r2SCAN+rVV10 predicts that C8H10F3N3O4 [P1] has a hole mass along the a-axis of 3.1 m₀. r2SCAN+rVV10 gives Ca1 K2 Se4 Zr1 [P2/m] a hole effective mass along [010] of 0.26 m₀, a hole mass along the a-axis of 0.88 m₀ and an effective hole mass along the ab-plane normal of 2.8 m₀. r2SCAN+rVV10 gives C10H20N4O3 [P-1] a hole mass along an axis tilted 19° from [011] of 4.4 m₀ and an effective mass of holes at 19° to the c-axis of 8.9 m₀. r2SCAN+rVV10 gives Rb4AgAuBi2 [C2/m] a hole mass along an axis tilted 19° from [101] of 1.7 m₀, an effective mass of holes at 20° to the c-axis of 2.4 m₀ and a hole effective mass along [010] of 5.9 m₀. r2SCAN gives Au1 Na5 O4 [C2/m] an effective hole mass mh parallel to [101] of 1.7 m₀, a hole effective mass along [010] of 3.6 m₀ and an effective hole mass mh parallel to [10−1] of 13 m₀. r2SCAN gives Al3 Ba5 F19 [I4/m] a hole effective mass along c of 18 m₀. r2SCAN+rVV10 predicts that C8H5FeNO2 [P212121] has a hole mass along the a-axis of 46 m₀. r2SCAN+U gives O8 Ti1 V3 [P1] a hole mass along an axis tilted 6° from [111] of 1.8 m₀ and a m* of holes at 7° from the a-axis of 2.2 m₀. r2SCAN+rVV10 predicts that Cu1 K1 Se3 Th1 [Cmcm] has a hole mass along the a-axis of 0.52 m₀, a hole effective mass along c of 2.2 m₀ and a hole effective mass along [010] of 17 m₀. r2SCAN+rVV10 predicts that Mo1 S3 Se1 W1 [P3m1] has a hole effective mass mh* in the (001) plane of 0.62 m₀ and a hole effective mass along c of 6.6 m₀. r2SCAN gives AgMoSbO6 [P-31c] a hole effective mass mh* in the (001) plane of 1.8 m₀ and a hole effective mass along c of 1.4 m₀. r2SCAN gives O6 Pa1 Sc1 Sr2 [P21/c] a hole effective mass at 12 degrees from the direction perpendicular to the ab plane of 1.9 m₀, a hole effective mass along [010] of 2.2 m₀ and a m* of holes at 12° from the a-axis of 2.5 m₀.